Computed values

non-crystalline Zr0.5Mo0.38N0.12; DFT-r2SCAN (remark: a learned potential made the glass; some cells are partly ordered); mass density 7.63 g/cm³
amorphous Ta52Ge26Ti22 oxide; r2SCAN+rVV10 (remark: a learned potential made the glass; this method failed its lab check; its conductivities tend to be low); Allen-Feldman thermal conductivity at 600 K 0.829 W/(m·K)
non-crystalline SiN (atomic ratio Si:N = 42.9:57.1), point defect Ba_Si, site-averaged; DFT-HSE06 (remark: this method failed its lab check in oxides; a learned potential made the glass); (-/0) level relative to the valence band maximum 1.77 eV; (-/0) level's depth below the conduction band minimum 2.44 eV; (2-/-) level relative to the valence band maximum 1.33 eV; (2-/-) level's depth below the conduction band minimum 2.87 eV; (2-/0) level relative to the valence band maximum 1.55 eV; (2-/0) level's depth below the conduction band minimum 2.66 eV
non-crystalline aluminum silicon oxynitride (Si/(Al+Si) = 0.12, N/(N+O) = 0.16); r2SCAN+rVV10 (remark: a learned potential made the glass); isochoric specific heat capacity from harmonic phonons at 500 K 1.01 J g⁻¹ K⁻¹; isochoric specific heat capacity from harmonic phonons at 600 K 1.06 J g⁻¹ K⁻¹
melt-quenched amorphous Si18.4Al6.4B6.4Mg6.4O62.4; r2SCAN+rVV10 (remark: a learned potential made the glass); isochoric specific heat capacity from harmonic phonons at 100 K 0.280 J g⁻¹ K⁻¹; isochoric specific heat capacity from harmonic phonons at 150 K 0.443 J g⁻¹ K⁻¹; isochoric specific heat capacity from harmonic phonons at 200 K 0.580 J g⁻¹ K⁻¹; isochoric specific heat capacity from harmonic phonons at 250 K 0.694 J g⁻¹ K⁻¹; isochoric specific heat capacity from harmonic phonons at 300 K 0.789 J g⁻¹ K⁻¹; isochoric specific heat capacity from harmonic phonons at 400 K 0.932 J g⁻¹ K⁻¹
non-crystalline Y0.36Zr0.35La0.29O1.68; r2SCAN+rVV10 (remark: a learned potential made the glass; this method failed its lab check; its conductivities tend to be low); Allen-Feldman thermal conductivity at 100 K 0.449 W/(m·K); Allen-Feldman thermal conductivity at 150 K 0.615 W/(m·K); Allen-Feldman thermal conductivity at 200 K 0.727 W/(m·K); Allen-Feldman thermal conductivity at 250 K 0.802 W/(m·K); Allen-Feldman thermal conductivity at 400 K 0.913 W/(m·K); Allen-Feldman thermal conductivity at 500 K 0.944 W/(m·K)
non-crystalline O-Y (40 at.% Y, balance O), point defect F_i, site-averaged; DFT-r2SCAN (remark: the same calculation in HSE06 failed its lab check; a learned potential made the glass); (-/0) level relative to the valence band maximum 0.29 eV
non-crystalline Ti0.53Ga0.3Si0.17O1.85; r2SCAN+rVV10 (remark: a learned potential made the glass; this method failed its lab check; its conductivities tend to be low); Allen-Feldman thermal conductivity at 100 K 0.459 W/(m·K); Allen-Feldman thermal conductivity at 150 K 0.645 W/(m·K); Allen-Feldman thermal conductivity at 200 K 0.778 W/(m·K); Allen-Feldman thermal conductivity at 250 K 0.874 W/(m·K); Allen-Feldman thermal conductivity at 400 K 1.04 W/(m·K); Allen-Feldman thermal conductivity at 500 K 1.09 W/(m·K)